First-principles data

At the DFT-r2SCAN level, an O atom (bonded to 1 In, 2 Ga and 1 Zn; 2.49 Å from the defect) at an O vacancy holding one H (charge -1; as H on metal; the missing O was bonded to 2 Ga and 1 Zn; nearest metals In at 2.0 Å, In at 2.1 Å, In at 2.4 Å, Ga at 2.8 Å and Ga at 3.5 Å) in amorphous InGaZnO4 (remark: such values missed their lab check; a learned potential made the glass; it may ionize in a larger cell; metals trap two of the electrons, and in HSE06 such forms are almost never as stable as charge +1) shows a NQCC C_Q for ¹⁷O of 1.62 MHz and an asymmetry η_Q of the quadrupole coupling tensor of 0.64.